Compound	Space group	System	Method	Result
CaRh$_2$IrC	P4/mmm, #123	193Ir nuclear gamma resonance (NGR) spectrum	r2SCAN	isomer shift against Ir metal (Ir) -0.22 mm/s
Sr$_3$IrAu	C2/m, #12	193Ir nuclear gamma resonance (NGR) spectrum	r2SCAN	isomer shift against Ir metal (Ir) 2.25 mm/s
CaIr$_4$B$_4$	P4$_2$/nmc, #137	193Ir nuclear gamma resonance (NGR) spectrum	r2SCAN	isomer shift against Ir metal (Ir) -0.27 mm/s
Sr$_4$IrAu	P4/mmm, #123	193Ir nuclear gamma resonance (NGR) spectrum	r2SCAN	isomer shift against Ir metal (Ir) 2.21 mm/s
NbIrGe	Pnma, #62	193Ir nuclear gamma resonance (NGR) spectrum	r2SCAN	isomer shift against Ir metal (Ir) -0.41 mm/s
IrGe2	Pnnm	193Ir Mössbauer spectrum	r2SCAN	isomer shift against Ir metal (Ir) -0.18 mm/s
ScIr2PdB	P4/mmm	193Ir Mössbauer spectrum	r2SCAN	isomer shift against Ir metal (Ir) -0.31 mm/s
VNiIr$_2$	P4/mmm, #123	193Ir nuclear gamma resonance (NGR) spectrum	r2SCAN	isomer shift against Ir metal (Ir) 0.94 mm/s
IrPd$_2$Al$_2$	Cmmm, #65	193Ir nuclear gamma resonance (NGR) spectrum	r2SCAN	isomer shift against Ir metal (Ir) -0.37 mm/s
Li$_6$Ir$_2$O$_7$	P-1, #2	193Ir nuclear gamma resonance (NGR) spectrum	r2SCAN	isomer shift against Ir metal (Ir) -0.95 mm/s
CaFeIrP$_2$	I-4m2, #119	193Ir nuclear gamma resonance (NGR) spectrum	r2SCAN	isomer shift against Ir metal (Ir) -0.17 mm/s
IrPd2Bi4	C2/m	193Ir Mössbauer spectrum	r2SCAN	isomer shift against Ir metal (Ir) -0.65 mm/s
CaIrSn$_5$	P4/mmm, #123	193Ir nuclear gamma resonance (NGR) spectrum	r2SCAN	isomer shift against Ir metal (Ir) -0.84 mm/s
Nb$_2$IrPd$_2$	Immm, #71	193Ir nuclear gamma resonance (NGR) spectrum	r2SCAN	isomer shift against Ir metal (Ir) 1.15 mm/s
Ir(SO4)2	C2/m	193Ir Mössbauer spectrum	r²SCAN+rVV10	isomer shift against Ir metal (Ir) -1.40 mm/s
RhIr$_2$InB	P4/mmm, #123	193Ir nuclear gamma resonance (NGR) spectrum	r2SCAN	isomer shift against Ir metal (Ir) -1.20 mm/s
La$_2$Mn$_3$IrSi$_4$	P-4m2, #115	193Ir nuclear gamma resonance (NGR) spectrum	r2SCAN	isomer shift against Ir metal (Ir) 0.18 mm/s
TiMnIrZn	F-43m, #216	193Ir nuclear gamma resonance (NGR) spectrum	r2SCAN	isomer shift against Ir metal (Ir) 0.97 mm/s; quadrupole splitting (Ir) 0.00 mm/s
Sc$_2$IrPt	P4/mmm, #123	193Ir nuclear gamma resonance (NGR) spectrum	r2SCAN	isomer shift against Ir metal (Ir) 1.41 mm/s
Zr$_3$IrAu$_2$Zn$_3$	P-62m, #189	193Ir nuclear gamma resonance (NGR) spectrum	r2SCAN	isomer shift against Ir metal (Ir) 0.04 mm/s
CsHgIrF6	P312	193Ir Mössbauer spectrum	r2SCAN	isomer shift against Ir metal (Ir) -2.74 mm/s
ScTiRuIr	F-43m, #216	193Ir nuclear gamma resonance (NGR) spectrum	r2SCAN	isomer shift against Ir metal (Ir) 1.44 mm/s; quadrupole splitting (Ir) 0.00 mm/s
Rh4IrPd	P4/mmm	193Ir Mössbauer spectrum	r2SCAN	isomer shift against Ir metal (Ir) 0.50 mm/s
FeNiIr$_2$	I4/mmm, #139	193Ir nuclear gamma resonance (NGR) spectrum	r2SCAN	isomer shift against Ir metal (Ir) 0.54 mm/s